monoclinic KFeSSe (space group P2), neutral Fe-site vacancy (site 1 of 2), 32 atoms/cell
functional: r²SCAN+rVV10
net spin moment of the cell: 2 μB
largest spin moment on one atom: 3.356 μB

monoclinic Y8Zn2In (space group C2/m)
functional: PET-OMAD-S (machine-learned potential)
energy of formation: -0.22 eV per atom

LaTl5Te4 (space group C2/m), (100) surface, 9.9 Å film
functional: DFT-PBEsol
surface energy: 0.13 J/m²

monoclinic BaSnO3 (barium metastannate) (space group C2/c)
functional: DFT-r2SCAN
lattice constant a: 11.54 Å
lattice constant b: 10.50 Å
lattice constant c: 5.522 Å
density: 6.042 g/cm³
mean distance to the nearest neighbour: 2.134 Å
β of the conventional cell: 92.69 °
observed: BaSnO3 (Pm-3m): density 7.24 g/cm³

Ba2SrB2O6 (space group C2/m), neutral Cu interstitial, 33-atom cell
functional: MS1
net spin moment of the cell: 1 μB
largest spin moment on one atom: 0.048 μB

tetragonal BaIn4Ge2 (space group P42/mnm), (001) surface plane, t_film = 11.2 Å
functional: DFT-HSE06
remark: doubtful: it includes the strain energy of another functional's geometry
surface energy: 0.41 J/m²

orthorhombic Ag3BrI2 (space group Imm2), (010) surface plane, t_film = 6.7 Å
functional: DFT-r2SCAN
electron affinity: 3.62 eV

rhombohedral MgIn8Bi6 (space group R-3), substitutional Pb impurity at the Bi site, 1 out of 12
functional: DFT (LDA)
remark: doubtful: it includes the strain energy of another functional's geometry
substitution energy: 0.08 eV